Simulation summary

| formula | symmetry | experimental value | method | bulk modulus [GPa] |
|---|---|---|---|---|
| GaLu₄S₃ | I4/mmm | - | r2SCAN+rVV10 | 92 |
| AgCuGeTe₄Zn | I-4 | - | r2SCAN+rVV10 | 53 |
| YCrO₃ (yttrium orthochromite) | Pnma | bulk modulus 208 GPa (GdFeO3-type perovskite, isothermal, from high-pressure compression) | r2SCAN+rVV10 | 213 |
| Ag₂C₃S₃ | P-1 | - | r2SCAN | 32 |